Calculated properties

formula; symmetry; theory; result
W2TeI2; Cmcm; optB86b-vdW; formation energy from the elements 0.0 eV per atom
SrZn3Ti4O12; Im-3; DFT (r2SCAN); atomic volume 10 Å³ per atom